DFT results

formula & case & method & remark & result \\
\hline
α-cristobalite SiO2(101) with 4.9 single silanols per nm² & reaction O-H* + O-BCl2* → (O)2BCl* + HCl (later ligand exchange; following O-H* + BCl3 → O-BCl2* + HCl; the grafted B is bonded to one O of the surface), 1.63 nm² cell & RPBE//r2SCAN+rVV10 & r2SCAN+rVV10 missed its lab check on barriers & activation energy E$_{a}$ 1.11 eV; E$_{b}$,rev referenced to the adsorbed products 0.91 eV \\
clean silicon (001) 2×1 surface with one germanium atom in the nearest like top-layer site not bonded to the site & reaction Si2H6(g) → Si2H5* + H* (dissociative adsorption) at the two atoms of one dimer (bare Si and bare Si), 2.36 nm² simulation cell & RPBE//r2SCAN+rVV10 & r2SCAN+rVV10 missed its lab check on barriers & activation energy from the adsorbed state 0.21 eV; TS energy vs. separated reactants 0.33 eV; backward reaction barrier 1.90 eV; overall barrier height, largest energy difference between any state and a later, higher one 0.33 eV \\
non-crystalline Si$_{3}$N$_{4}$ with 4.3 surface NH$_{2}$ and 4.3 surface NH per square nanometer & reaction N-H* + Hf(NMe2)4 → N-Hf(NMe2)3* + HNMe2 (Hf(NMe2)4 = tetrakis(dimethylamido)hafnium), 1.16 nm² periodic slab model & optB88-vdW//r2SCAN+rVV10 & r2SCAN+rVV10 missed its lab check on barriers; crowded by its periodic images; its edge-sharing tetrahedra may be unusually reactive; one patch of a glass that a learned potential made; the adsorbed molecule has a nearly broken bond; the slab has a lower form & activation barrier from the adsorbed state 0.35 eV \\
Cl-capped silicon (100)-(2×1) surface, one Cl on each atom of the dimers & reaction Cl* + SiH3Cl → H* + SiH2Cl2, 1.18 nm² periodic slab model & ωB97M-V//r2SCAN+rVV10 & r2SCAN+rVV10 missed its lab check on barriers & activation barrier from the adsorbed state 1.54 eV; apparent activation energy relative to the separated reactants 1.31 eV \\
otherwise H-terminated GaN(0001) with one Al atom substituted at the nearest equivalent top-layer site not bonded to the reaction site & reaction NH3(g) + CH3* → NH2* + CH4(g) (exchange with a surface group; the molecule's H atom bonds to the surface group's C atom, and the rest of the molecule stays on the surface) at a surface Ga atom, 0.75 ML H coverage, H on an adjacent Ga, 1.05 nm² surface cell & rev-vdW-DF2//r2SCAN+rVV10 & not checked against measurements & activation energy from the adsorbed state 1.47 eV; TS energy vs. separated reactants -0.32 eV; E$_{b}$,rev referenced to the adsorbed products 0.22 eV \\
a-HfO$_{2}$ with an OH site density of 6.7 sites/nm² & reaction OH* + ethanedithiol → C2H5S2* + H2O (ethanedithiol = 1,2-ethanedithiol), 1.19 nm² periodic slab model & rev-vdW-DF2//r2SCAN+rVV10 & r2SCAN+rVV10 missed its lab check on barriers; a lower path may exist; one patch of a glass that a learned potential made & activation barrier from the adsorbed state 0.53 eV; apparent activation energy relative to the separated reactants -0.55 eV \\
(0001)-oriented α-Al$_{2}$O$_{3}$ with a hydroxylated surface, 15.3 bridge-bonded OH per nm² & reaction O-H* + SiMe3(OMe) → O-SiMe3* + MeOH (first ligand exchange), 1.37 nm² simulation cell & RPBE//r2SCAN+rVV10 & r2SCAN+rVV10 missed its lab check on barriers & activation energy from the adsorbed state 2.03 eV; TS energy vs. separated reactants 2.23 eV; barrier for the back reaction out of an intermediate 0.04 eV; overall reaction barrier, maximum energy rise from any state to a subsequent state, including product desorption 2.23 eV \\